Calculated properties

crystal  symmetry  system  theory  remark  result  expt.
CsF2Tl  Fd-3m  -  PBE0  -  computed minimum direct energy gap 5.77 eV; computed electronic band gap Eg with SOC included 5.58 eV; density 6.22 g/cm³; energy above the convex hull of competing phases 44 meV per atom  -
I4MgZr  P3m1  -  DFT-r2SCAN  -  atomic volume 34.1 Å³/atom  -
O8PaTh3  I4/mmm  -  DFT-r2SCAN  the magnetic order is undecided  maximum local magnetic moment 0.76 Bohr magnetons; μ0M 0.07 T; magnetic energy difference ΔE = E_other − EFM (lowest-energy other order) 0.0 meV per magnetic atom  -
Hf2LaO6Rb  R3  NSP calculation  r²SCAN+rVV10  -  formation energy from the elements -3.56 eV/atom  -
CoF6Fe  P2/m  -  r²SCAN linear response, mean field  -  molecular-field Néel point from a linear-response calculation 781 K  -
AlGe2Ti2  Pmmn  -  DFT-r2SCAN  -  computed electronic band gap 0.00 eV  -
CaF4Hg  Cmmm  -  DFT-HSE06  -  atomic volume 16.5 Å³/atom  -
Be2Co3Si  P-3m1  -  DFT-r2SCAN  -  atomic volume 9.1 Å³/atom  -
MgO4Os  I4_1md  -  DFT-r2SCAN  -  atomic volume 10.7 Å³/atom  -
Zr4Ir7Sn6  Im-3m  -  DFT-PBE  -  magnetic moment per atom 0.00 μB/atom  -
Cs2MnS2  Ibam  -  r²SCAN+rVV10  -  transport spin polarization for the optimal current direction 0.0 %; maximum altermagnetic spin splitting 0.00 eV; average altermagnetic spin splitting 0.000 eV  -
Br3Er  P-31m  -  r²SCAN+rVV10  -  density 5.05 g/cm³; energy above the convex hull of competing phases -266 meV per atom  Br3Er (FeCl3 type, R-3): density 4.93 g/cm³